DFT results

With r2SCAN+rVV10, we obtain for NaNiPtSi3 (P-3m1) a modulus of rigidity of 22 GPa and a modulus of elasticity in tension of 57 GPa.